{"formula": "hexagonal Bi2Si3O9", "sg": "P6_3/m, #176", "xc": "PBEsol", "effective mass of electrons [m₀]": 0.83}
{"formula": "triclinic WSBr4 (tungsten thiotetrabromide)", "sg": "P-1, #2", "case": "at 0.5 GPa", "xc": "r2SCAN+D3(BJ)", "remark": "doubtful", "effective mass of electrons [m₀]": 3.43}
{"formula": "tetragonal K2TeO2F4", "sg": "I4/m, #87", "xc": "PBEsol", "effective mass of electrons [m₀]": 0.90}
{"formula": "tetragonal MgAg2SiTe4", "sg": "I-42m, #121", "case": "uniaxially strained by -1.5% along [110]", "xc": "LDA", "effective mass of electrons [m₀]": 0.09}
{"formula": "tetragonal Rb3MnCl5", "sg": "I4/mcm, #140", "xc": "r²SCAN", "remark": "doubtful", "effective mass of electrons [m₀]": 6.15}
{"formula": "triclinic Mg3ZnPb2S4Se2", "sg": "P1, #1", "case": "cell parameters taken from Mg3ZnCd2S4Se2", "xc": "r2SCAN-L", "effective mass of electrons [m₀]": 0.84}
{"formula": "hexagonal W2MoSe6", "sg": "P-6m2, #187", "case": "at 1 GPa", "xc": "r2SCAN+D3(BJ)", "effective mass of electrons [m₀]": 0.56}
{"formula": "monoclinic As2SO2", "sg": "C2, #5", "case": "(001) in-plane biaxial strain of +4.5%", "xc": "rev-vdW-DF2", "effective mass of electrons [m₀]": 0.85}
{"formula": "hexagonal ZrSSe", "sg": "P6_3mc, #186", "case": "cell parameters taken from SnSSe", "xc": "r2SCAN+rVV10", "effective mass of electrons [m₀]": 0.71}
{"formula": "double perovskite Ba2YSbO6", "case": "[110]–[001] shear strain: +4.5%", "xc": "HSE06", "effective mass of electrons [m₀]": 0.39}
{"formula": "tetragonal Li2CdGeS4", "sg": "I-42m, #121", "xc": "PBEsol", "effective mass of electrons [m₀]": 0.25}
{"formula": "tetragonal XeBr2 (xenon dibromide)", "sg": "I4/mmm, #139", "xc": "rVV10", "remark": "doubtful", "effective mass of electrons [m₀]": 0.51}